| formula | case | functional | remark | Fermi contact term for ⁶⁹Ga [MHz] | anisotropic part (A∥ − a$_{iso}$)/2 of the ⁶⁹Ga hyperfine interaction [MHz] |
|---|---|---|---|---|---|
| hexagonal GaN | germanium atom occupying a gallium lattice site paired with a cadmium atom occupying a gallium lattice site, charge +1, spin 1/2, about C1 symmetry, nucleus: Ga with 4 N at 1.93 to 1.97 Å, 5.16 Å from the atom with the most spin | DD-PBE0 on HSE06 geometries | the isotropic part lacks core polarization | -20.2 | 2.80 |